Simulation summary

HSE06@PBE gives CdTe (+1.5% (001) biaxial strain, out-of-plane dimension fixed) a calculated lowest direct bandgap of 1.292 eV. In the lab, unstrained CdTe (zincblende, F-43m) shows a band gap of 1.4 eV.